Simulation summary

GGA-PBE gives monoclinic Zn2CdMg3S6 [Pm] a harmonic mean of the directional hole effective masses of 0.572 mₑ. GGA-PBE gives a sheet of WMo2S6 (+3.6% biaxial strain in its plane) a harmonic mean of the directional hole effective masses of 1.887 mₑ, a ΔE vs. the undeformed cell of 35.95 meV/atom and an average in-plane stress σ2D (+ tensile, − compressive) of 5.236 N/m. GGA-PBE gives CsTlCl3 [Fm-3m] a harmonic mean of the directional hole effective masses of 0.602 mₑ. r²SCAN+D3(BJ) gives trigonal SnZrS3Se [P3m1] (+1.5% (0001) biaxial strain, out-of-plane dimension fixed) a harmonic mean of the directional hole effective masses of 0.357 mₑ, a ΔE vs. the undeformed cell of 5.074 meV/atom and an average in-plane normal stress (+ tensile, − compressive) of 2.288 GPa. r2SCAN meta-GGA gives orthorhombic KO3Cl [Pnma] (remark: doubtful) a harmonic mean of the directional hole effective masses of 8.832 mₑ. WC gives rhombohedral GaInY2O6 [R3] (remark: doubtful) a harmonic mean of the directional hole effective masses of 2.518 mₑ. DFT-LDA gives orthorhombic Cs2Te3 [Cmc2_1] a harmonic mean of the directional hole effective masses of 0.551 mₑ. vdW-DF predicts that CsLuS2 [R-3m] has a harmonic mean of the directional hole effective masses of 0.556 mₑ. GGA-PBEsol predicts that trigonal Al5ScAg6O12 [P-31m] (remark: doubtful) has a harmonic mean of the directional hole effective masses of 4.410 mₑ. GGA-PBE gives YScAlN3 [P3m1] a harmonic mean of the directional hole effective masses of 0.427 mₑ, a G_Hill of 117.6 GPa, a Young's modulus E in the Hill approximation of 292.4 GPa, an elastic modulus C11 of 353.3 GPa and an elastic modulus C12 of 119.5 GPa. DFT-LDA predicts that CaB2SnO6 [R-3] has a harmonic mean of the directional hole effective masses of 2.586 mₑ. RPBE predicts that hexagonal AlGaIn2O6 [P-6m2] has a harmonic mean of the directional hole effective masses of 1.835 mₑ. GGA-PBEsol predicts that orthorhombic ZnSiO3 [Ibam] (+2% equibiaxial strain in (100)) has a harmonic mean of the directional hole effective masses of 1.593 mₑ, a ΔE vs. the undeformed cell of 5.582 meV/atom and an average in-plane normal stress (+ tensile, − compressive) of 3.273 GPa. GGA-PBEsol gives tetragonal TiSnPbSrO6 [I-4] a harmonic mean of the directional hole effective masses of 1.299 mₑ. r²SCAN+D3(BJ) gives orthorhombic AlB6N7 [Fmm2] (at 2 gigapascals) a harmonic mean of the directional hole effective masses of 1.181 mₑ. GGA-PBEsol predicts that tetragonal WMoO6 [P4mm] (+2.4% (110) biaxial strain, out-of-plane dimension fixed) (remark: doubtful: the cells may differ in a second way, such as a distortion that only some of them made, so their differences needn't come from the stated change) has a harmonic mean of the directional hole effective masses of 2.001 mₑ and a ΔE vs. the undeformed cell of 16.87 meV/atom.